First-principles data

Q: What does HSE06+D3(BJ) give for ordered AlTeBr0.25Cl0.25I0.5 [P1, triclinic]?
A: The mean electron effective mass is 0.32 m_e.

Task: estimate the mTASK result for RbAgH2I4 [I222, orthorhombic].
Answer: mean electron effective mass 0.77 m_e